| formula | space group | system | theory | remark | ²⁷Al isotropic hyperfine coupling constant [MHz] | ²⁷Al dipolar hyperfine coupling b (A$_∥$ = a$_{iso}$ + 2b) [MHz] |
|---|---|---|---|---|---|---|
| wurtzite AlN | P63mc | Mg on Al's site next to Sc on Al's site, charge 0, spin 1/2, about Cs symmetry, nucleus: Al with 4 N at 1.87 to 1.91 Å, 1.91 Å from the atom with the most spin, mean of 2 alike | DD-PBE0 on HSE06 geometries | the isotropic part lacks core polarization | -25.3 | 1.15 |